DFT results

Hf$_{2}$TaSe$_{4}$Te$_{2}$ (C2/m), two-dimensional structure, 2 layers by r2SCAN+D3(BJ) -> electron work function 4.83 eV
Sr$_{3}$Fe$_{2}$GaO$_{9}$ (P-3m1), neutral vacant Sr site (Va$_\text{Sr}$) (site 1 of 2), 45-atom cell by r2SCAN -> avg. 1NN radial relaxation around the defect (+ outward, − inward) 0.073 Å, largest displacement magnitude among host-lattice atoms 0.085 Å
ZrNbMn$_{4}$ (P-3m1) by r2SCAN+rVV10 -> magnetic moment per atom 1.66 μB/atom
Zn$_{3}$Se$_{2}$Te (P3m1), neutral Te interstitial (Te$_\text{i}$), 48-atom cell, from the pure elements by PBEsol -> defect formation energy 3.08 eV
HgGaTeI (P3m1), sheet, 2 layers by optB88-vdW -> CBM effective mass 0.12 m₀
Co3RhTe4Br4 (R3m) by HSE06 -> CBM effective mass 0.53 m₀
Y2RhPd (P4/mmm), neutral Y vacancy, 32-atom cell, from the pure elements by r2SCAN+SOC (remark: doubtful: it includes the strain energy of another functional's geometry) -> defect formation energy 2.71 eV
Fe$_{4}$SiGe$_{3}$ (R3) by PBEsol+DMFT -> largest lasting magnetic moment of any d shell in the paramagnetic regime 0.678 μ_B, largest instantaneous d-electron local moment 1.801 μ_B
SrNiO3 (P63mc), (10-10) surface, 9.3 Å film by HSE06 -> theoretical minimum direct energy gap 3.407 eV
TaWMo$_{2}$ (Immm) by r2SCAN+SOC -> DOS near E$_{F}$ (about ±0.2 eV) 0.386 states/eV per atom, average Fermi velocity 7.556 10⁵ m/s
LaInAl (P31m) by vdW-DF2 -> DOS near E$_{F}$ (about ±0.4 eV) 0.636 states/eV per atom
CdHg$_{3}$Te$_{4}$ (11-20) (R3m), 11.5 Å film by LDA -> ionization potential (IP) 5.13 eV
Ti$_{2}$Ta$_{4}$Nb (P-1), neutral antisite Ta on the Nb sublattice (Ta$_\text{Nb}$), 35-atom cell by BEEF-vdW -> DOS near E$_{F}$ (about ±0.4 eV) 1.433 states/eV per atom
MgYPt$_{4}$Al$_{2}$ (R-3m) by BEEF-vdW -> theoretical electronic band gap 0.00 eV
GeAs2Te4 (C2/m) by rev-vdW-DF2 (remark: doubtful: the gap is so narrow that the bands may be crossed or inverted) -> theoretical electronic band gap 0.12 eV
Nb$_{2}$BGe (P6$_{3}$/mmc), neutral antisite Ge on the B sublattice (Ge$_\text{B}$), 32-atom cell by PBEsol (remark: doubtful) -> DOS near E$_{F}$ (about ±0.4 eV) 0.447 states/eV per atom
Ba$_{2}$Zn$_{4}$Ga$_{3}$Si (P-4m2) by r2SCAN -> unit cell dimension a 4.455 Å, c-axis lattice parameter 10.90 Å
HfMn$_{4}$As$_{2}$ (001) (P4$_{2}$/mnm), 9.4 Å film by PBEsol (remark: doubtful) -> average distance from each atom to its closest neighbor 2.414 Å, film thickness t from the outermost nuclear positions 8.142 Å, minimum interatomic distance 2.290 Å
AuAgIn$_{4}$ (P4/mmm), neutral vacant Au site (Va$_\text{Au}$), 24-atom cell by r2SCAN+SOC -> DOS near E$_{F}$ (about ±0.4 eV) 0.364 states/eV per atom
BeZnSiGeAs$_{4}$ (I-4) by WC -> theoretical electronic band gap 0.59 eV
GeSi$_{4}$C$_{5}$ (C2), neutral vacant C site (Va$_\text{C}$) (site 3 of 3), 40-atom cell, from the pure elements by PBEsol -> defect formation energy 2.95 eV
Ti$_{4}$Al$_{3}$ (P6$_{3}$/m) by EAM (force field) (remark: without LO-TO splitting) -> highest optical phonon frequency at Γ 281 cm-1
Ni$_{4}$ZnO$_{8}$ (R-3m), neutral vacant O site (Va$_\text{O}$) (3-fold site), 26-atom cell, from the pure elements by PBEsol (remark: not the ground state; doubtful: the cell isn't fully relaxed) -> defect formation energy 1.78 eV
Nb$_{6}$PdGa (Pm-3), neutral interstitial C (C$_\text{i}$), 32-atom cell by HSE06 -> DOS near E$_{F}$ (about ±0.4 eV) 0.840 states/eV per atom